* NaCl-type ScS, Se substitutional on S, with 12.5% selenium: r²SCAN-L D(E) averaged from about 0.4 eV below to about 0.4 eV above E_F 0.520 states/eV per atom
* trigonal Co1 Ir2 Ru3 (P-3m1), Pt substitutional on Ir, with 25% platinum: DFT-LDA D(E) averaged from about 0.4 eV below to about 0.4 eV above E_F 1.160 states/eV per atom, electron spin polarization in an energy window around E_F -2.82 %, total magnetic moment per cell 1.732 μ_B, maximum local spin moment 0.949 μ_B
* NbZn2Ga (P4/mmm), neutral Ga vacancy, 32-atom cell: HSE06 hybrid DFT D(E) averaged from about 0.4 eV below to about 0.4 eV above E_F 0.230 states/eV per atom
* orthorhombic Al2 Ga1 Pt3 Zr3 (Amm2): optB88-vdW D(E) averaged from about 0.4 eV below to about 0.4 eV above E_F 0.423 states/eV per atom
* δ-AuSn (P63/mmc), Zr substituting for Sn, 1 in 16: HSE06 hybrid DFT D(E) averaged from about 0.4 eV below to about 0.4 eV above E_F 0.349 states/eV per atom
* hexagonal Pd2 Sn1 Y1 (P63/mmc), neutral interstitial Pd, 32-atom supercell: DFT (PBEsol) D(E) averaged from about 0.4 eV below to about 0.4 eV above E_F 0.505 states/eV per atom
* tetragonal Ga1 Pd6 Zr1 (P4/mmm), neutral missing Pd atom (next to 8 Pd and 4 Zr), 32-atom supercell: DFT (PBEsol) D(E) averaged from about 0.4 eV below to about 0.4 eV above E_F 0.460 states/eV per atom
* rhombohedral Al3 Ga1 Pd4 (R3): r²SCAN+rVV10+SOC D(E) averaged from about 0.4 eV below to about 0.4 eV above E_F 0.260 states/eV per atom
* Y4Pd3Ge (Pmm2), neutral Y vacancy (next to 1 Ge and 6 Pd), 32-atom cell: MVS D(E) averaged from about 0.4 eV below to about 0.4 eV above E_F 0.545 states/eV per atom
* Pt2NiZn (P4/mmm), Co substituting for Ni, 1 in 8: r²SCAN+rVV10 D(E) averaged from about 0.4 eV below to about 0.4 eV above E_F 0.618 states/eV per atom, electron spin polarization in an energy window around E_F -43.05 %, total magnetic moment per cell 11.4 μ_B, maximum local spin moment 2.299 μ_B
* tetragonal Ge2 Nb1 V2 Zr1 (P4mm), Hf substitutional on Nb, site fraction 1/4: SCAN D(E) averaged from about 0.4 eV below to about 0.4 eV above E_F 0.458 states/eV per atom
* trigonal Ag1 Ga1 Zn1 (P3m1): HSE06 hybrid DFT D(E) averaged from about 0.4 eV below to about 0.4 eV above E_F 0.297 states/eV per atom
* tetragonal Nb12 Ta1 Ti2 (I4/m): r²SCAN-L D(E) averaged from about 0.4 eV below to about 0.4 eV above E_F 1.474 states/eV per atom
* hexagonal Ge1 Nb1 Pd1 (P-62m), neutral Ge antisite on the Pd site, 27-atom supercell: optB88-vdW D(E) averaged from about 0.4 eV below to about 0.4 eV above E_F 0.658 states/eV per atom
* trigonal C2 N4 Nb5 W1 (P3m1): MGGAC D(E) averaged from about 0.4 eV below to about 0.4 eV above E_F 0.276 states/eV per atom
* 1T-HfTe2, Br substitutional on Te, site fraction 1/18: r²SCAN+SOC D(E) averaged from about 0.4 eV below to about 0.4 eV above E_F 0.283 states/eV per atom
* AlB2-type HfB2: HSE06 hybrid DFT D(E) averaged from about 0.4 eV below to about 0.4 eV above E_F 0.087 states/eV per atom
* La8SbPTe6 (C2/m): HSE06 hybrid DFT D(E) averaged from about 0.4 eV below to about 0.4 eV above E_F 0.426 states/eV per atom
* Ge3Si8C (Cm): r²SCAN+SOC D(E) averaged from about 0.4 eV below to about 0.4 eV above E_F 0.056 states/eV per atom
* tetragonal Bi2 Pd4 Sr1 (I4/mcm), neutral interstitial H atom, 28-atom supercell: AM05 D(E) averaged from about 0.4 eV below to about 0.4 eV above E_F 0.466 states/eV per atom
* orthorhombic Au3 Pt1 (Pmm2): optPBE-vdW D(E) averaged from about 0.4 eV below to about 0.4 eV above E_F 0.463 states/eV per atom
* tetragonal Sb1 Y1 Zr1 (I4/mmm), neutral missing Zr atom, 30-atom supercell: r2SCAN meta-GGA D(E) averaged from about 0.4 eV below to about 0.4 eV above E_F 0.908 states/eV per atom
* orthorhombic Al1 Cu1 Pd1 Pt1 (Fmmm): DFT (PBEsol) D(E) averaged from about 0.4 eV below to about 0.4 eV above E_F 0.256 states/eV per atom, VRH shear modulus G 73.36 GPa, Hill-averaged Young's modulus 196.2 GPa, max. Γ phonon freq. (computed cell) 345.8 cm⁻¹, E_mix (ref. Pt2CuAl and Pd2CuAl, both Pmmm) -12.77 meV atom⁻¹, VRH Poisson's ratio 0.337
* Ta2Pd (Fmmm): r²SCAN-L D(E) averaged from about 0.4 eV below to about 0.4 eV above E_F 0.785 states/eV per atom
* rhombohedral Fe3 Ir1 Sc2 (R-3m): r2SCAN meta-GGA D(E) averaged from about 0.4 eV below to about 0.4 eV above E_F 0.487 states/eV per atom, electron spin polarization in an energy window around E_F -16.22 %, maximum local spin moment 2.744 μ_B
* monoclinic Pd2 Pt5 Sc1 (C2/m): DFT-LDA D(E) averaged from about 0.4 eV below to about 0.4 eV above E_F 0.921 states/eV per atom
* C15 TiCo2 (Fd-3m): HISS D(E) averaged from about 0.4 eV below to about 0.4 eV above E_F 0.832 states/eV per atom
* CaPdAu (C2/m), neutral Pd vacancy, 36-atom cell: HISS D(E) averaged from about 0.4 eV below to about 0.4 eV above E_F 0.278 states/eV per atom
* tetragonal Cr2 Cu1 Te4 (I41/amd), Ga substitutional on Cu, site fraction 1/4: r2SCAN meta-GGA D(E) averaged from about 0.4 eV below to about 0.4 eV above E_F 0.234 states/eV per atom, electron spin polarization in an energy window around E_F 34.68 %, total magnetic moment per cell 23.04 μ_B, maximum local spin moment 3.239 μ_B
* tetragonal Ge4 Hf1 Ni2 Ti1 (P4mm), Zr substitutional on Hf, site fraction 1/4: r²SCAN+SOC D(E) averaged from about 0.4 eV below to about 0.4 eV above E_F 0.642 states/eV per atom
* hexagonal Hf1 N2 Zr1 (P-6m2), Ta substitutional on Hf, with 25% tantalum: HISS D(E) averaged from about 0.4 eV below to about 0.4 eV above E_F 0.210 states/eV per atom
* rhombohedral Cu2 Ir1 Sc4 Zn1 (R-3m): HSE06 hybrid DFT D(E) averaged from about 0.4 eV below to about 0.4 eV above E_F 0.509 states/eV per atom